Computed values

PBEsol on r2SCAN+rVV10 geometries gives a Pca2_1 Hf0.5Zr0.5O2(111) ferroelectric capacitor with Rh(111) electrodes under short-circuit boundary conditions (6 cation planes thick, ordered alloy, fcc Rh strained to fit the film, abrupt single-domain model, polarization counted from cubic fluorite, with 1/2 O removed for each outermost cation at its top interface, polarized away from the top interface) (remark: the same calculation in HSE06 missed its lab check) an electron Schottky barrier height with polarization pointing away from the interface of 1.53 eV, a Schottky barrier for electrons ΦBn (P toward the contact) of 1.86 eV, a hole SBH at the interface on the tail side of the polarization vector of 2.47 eV and a hole Schottky barrier height with polarization pointing toward the interface of 2.15 eV.
RPBE on rescaled r2SCAN geometries gives an extra Ar atom in amorphous TiSi (in one cell, at the highest saddle of the easiest endless path, with nearby atoms Ti 2.34, Ti 2.40, Ti 2.45, Si 2.68 Å away, without zero-point energy) (remark: not checked against measurements; a site's energy may be too low, if the glass itself settled; a most stable site has a host atom moved to another place, and a lower one may have been missed; the chain of hops may not join up in DFT; for H in metallic glasses such barriers are mostly above the measured ones; a learned potential made the glass) an energy barrier to diffusion E_diff of 2.95 eV.
rev-vdW-DF2 gives CoH(PF3)4 adsorbed on silicon-terminated CoSi2(111) after deposition of 16.1 at./nm² of silicon (slab cell with a surface area of 1.49 nm²) a maximum Co-P bond length within the adsorbate of 2.08 Å, a maximum F-P bond length within the adsorbate of 1.58 Å and a d(Co–H) in the adsorbate of 1.52 Å.
r2SCAN on HSE06 geometries predicts that a lithium substitutional on aluminum next to a sulfur substitutional on nitrogen (LiAl–SN) in wurtzite aluminum nitride (charge +2, spin 3/2, about C3v symmetry, nucleus: N with 4 Al at 1.85 to 1.90 Å, 2.95 Å from the atom with the most spin, mean of 6 alike) (remark: the ground state is unsure; in a test radical the isotropic part was over 25% off the all-electron value) has an a_iso(¹⁴N) of 0.44 MHz and a ¹⁴N dipolar HFCC A_dip (A∥ = A_iso + 2A_dip) of 0.47 MHz.
r2SCAN+rVV10 predicts that the etch step (*N)(*O)2Si(NH2) + HF(g) → (*O)2SiF(NH2) + *NH (HF breaking the Si-N back bond) on amorphous Si2N2O with NH2, OH and NH surface densities of 1.7, 3.4 and 3.4 nm⁻², respectively (cleavage of the 1.72 Å bond of the Si initially coordinated by O at 1.63 and 1.64 Å and N at 1.71 and 1.72 Å, cell area 1.18 nm²) (remark: not checked against measurements; its edge-sharing tetrahedra may be unusually reactive; one patch of a glass that a learned potential made; one site of one small amorphous model; the surface is metastable, as it has a lower form) has a relative energy of the product (separated reactants = 0) of -0.63 eV.
DFT-HSE06 predicts that Ga_i point defect near the interface of a-Al2O3 on a-InGa3Zn2O8 (1.3 Å into the amorphous InGa3Zn2O8 from interface 1, bonded to 4 O at charge +3, bonded to 1 Ga + 3 O at charge +1) (remark: one site in one model; the defect moves or rebonds away from this site) has a total spin magnetic moment (q = +2) of 1 μ_B, a shortest interatomic distance from the Ga atom to a bonded neighbour, O, charge state +2 of 1.857 Å, an IAO partial charge on Ga (charge state +2) of 0.90 e and a largest Hirshfeld-projected spin on any one atom, an Ga atom, charge state +2 of 0.38 μ_B.
DFT-r2SCAN predicts that an O atom (bonded to 3 In; to 4 In without the defect; 2.54 Å from the defect) at an O vacancy (charge +2; the missing O was bonded to 3 In; nearest metals In at 2.2 Å, In at 2.4 Å, In at 2.6 Å, In at 3.0 Å and In at 3.4 Å) in amorphous-phase In2O3 (remark: not checked against measurements; a learned potential made the glass; without the cell's charged background, about 0.2 eV higher per unit of positive charge; with the core hole its sign may differ) has an initial-state O 1s core-level shift (CLS) from the mean O binding energy in the defect-free film of 0.35 eV and an O 1s binding energy shift without final-state effects, relative to the same atom in the absence of the defect of 0.27 eV.
r2SCAN+rVV10 predicts that polar orthorhombic (Pca21) HfO2 with La on 6.25% of the cation sites and compensating vacancies on 1.56% of the O sites ((001) film at +1% biaxial strain, one quasi-random Hf30La2O63 cell, uniform polarization reversal through the tetragonal structure) (remark: the tetragonal structure is no minimum here, so the path may pass by others) has a volume per cation site at the transition state of 34.30 Å^3 and a computed electronic band gap (at the transition state) of 4.02 eV.
RPBE//r2SCAN+rVV10 gives the reaction Cl(g) + H* → HCl(g) (abstraction by a radical) at a surface Si atom on H-covered 4H-SiC(0001) (0.98 nm² cell) (remark: not checked against measurements) a reaction energy after byproduct desorption, relative to the separated reactants of -0.79 eV, a net energy change for adsorption plus surface reaction, starting from separated reactants and excluding product desorption of -0.79 eV and a gaseous product desorption energy of 0.01 eV.
ωB97M-V//ωB97X-D3(BJ) gives the gas-phase dissociative electron attachment e⁻ + Mo(C2Me2)(CO)5 → Mo(C2Me2)(CO)4⁻ + CO (C2Me2: 2-butyne) (remark: not checked against measurements) a minimum energy thermochemically required for the reaction at 0 K of 0.13 eV.
r2SCAN+rVV10 gives trisilylamine adsorbed on clean Pd(111) (coverage 0.95 per nm², reacted: split into Si3NH6 (on Pd) and 3 × H (on Pd), 3 Si-H bonds opened) a nonlocal correlation contribution to the adsorption energy (dispersion) of -0.87 eV.
r2SCAN+rVV10 predicts that a ZrN(001)/Pca2_1-Hf0.5Zr0.5O2(001)/ZrN(001) capacitor under short-circuit boundary conditions (8 cation planes thick, ordered alloy, rock-salt ZrN strained to fit the film, abrupt single-domain model, polarization counted from cubic fluorite, polarized from bottom to top, with one O moved from the film's outermost layer into the electrode at the top interface, one per 53 Å², neutral cell, planes counted from the interface that the polarization points away from) (remark: not checked against measurements) has an average Bader charge of the cations in cation plane 1 of 2.61 e, an average Bader charge of the cations in cation plane 2 of 2.66 e, an average Bader charge of the cations in cation plane 3 of 2.67 e, an average Bader charge of the cations in cation plane 4 of 2.67 e, an average Bader charge of the cations in cation plane 5 of 2.67 e and an average Bader charge of the cations in cation plane 6 of 2.67 e.
HSE06 (relaxed in HSE06) + transition-state theory with r2SCAN prefactors predicts that H_i defect in amorphous In-Ga-Zn oxide, cation ratio In:Ga:Zn = 3:1:2 (model 7 (168 atoms/cell)) (remark: a learned potential made the glass; the activation energy is too high, to judge by measurements) has a log₁₀(D₀ / cm² s⁻¹) for charge state +1, 100–400 °C of -0.7.
r2SCAN+rVV10 gives the band of the Ge-H stretch of GeH bonded to three Ge (one mode per cell) at the reacting site after the step AsH3(g) → AsH2* + H* (at the two atoms of one dimer (bare Ge and bare Ge)) on (2×1) reconstruction of clean Ge(001) (2.6 nm² per periodic cell) (remark: the product may have lower forms) an avg. bond length (stretching bonds) of 1.542 Å and a Cartesian harmonic force constant k coupling the two atoms along their bond of 15.0 eV/Å².
DFT-PBEsol gives Sn at a (11-23)[1-100] STGB in hcp Ru (with 1.21 solute atoms per square nanometre) (remark: the same calculation in r2SCAN missed its lab check) an energy change on moving the solute from its most stable bulk Ru site to the most stable segregation site (negative if bound) of -1.39 eV.
RPBE//rev-vdW-DF2 gives SiF2I2 adsorbed on Ni/Si-terminated NiSi(010) (axes b < a < c) (remark: the same calculation in rev-vdW-DF2 missed its lab check) an adsorption energy ΔE_ads (exothermic negative) of 0.38 eV and an E_f (vs. HF(g), SiH4(g), HI(g), H2(g)) of -2.99 eV.